- barium strontium bismuth nitride (Ba3Sr3Bi2N2) in P6_3/mmc, no. 194: HSE06 with spin-orbit coupling difference between the direct and fundamental band gaps (HSE06+SOC) 0.00 eV, SOC-induced band gap narrowing (HSE06) 0.36 eV
- lutetium scandium hafnium nitride (Lu7ScHf6N14) in R-3, no. 148: DFT-PBEsol mass density 12.49 g/cm³, E_hull (compound itself excluded from the hull) -2 meV/atom, DOS(EF) 0.20 per eV per atom
- Ca-Fe-Co compound CaFe3Co2 in P6/mmm, no. 191: DFT-r2SCAN bulk modulus 117 GPa
- thallium indium chloride (TlInCl2) in Amm2, no. 38: r²SCAN+rVV10 shear modulus 8 GPa, Young's modulus of elasticity 21 GPa